Calculated properties

* MoTaSe4 [Cm], free-standing 2D crystal, 1 layer: LDA (remark: doubtful: it includes the strain energy of another functional's geometry) enthalpy of formation -0.70 eV/atom
* α-SnSe [Pnma]: LDA (remark: doubtful: it includes the strain energy of another functional's geometry) enthalpy of formation -0.38 eV/atom; vs experimental value: formation enthalpy -94.1 kJ/mol (298 K)
* HfNb2WO8 [Pmmm]: PBE (remark: doubtful: it includes the strain energy of another functional's geometry) enthalpy of formation -2.50 eV/atom
* GaBNSb [Pmn21]: MACE-MPA-0 (machine-learned potential) enthalpy of formation 0.06 eV/atom
* Ti2WNbO8 [Immm]: r²SCAN (remark: doubtful: it includes the strain energy of another functional's geometry) enthalpy of formation -2.80 eV/atom
* ordered Mg0.75Zn0.25O [R-3m]: MACE-MPA-0+D3(BJ) (machine-learned potential) enthalpy of formation -2.60 eV/atom
* In5GaSe6, sheet: PET-MAD-S 1.6 (machine-learned potential) enthalpy of formation -0.66 eV/atom
* ZnSiN2 [P3m1]: PBE (remark: doubtful) enthalpy of formation -0.41 eV/atom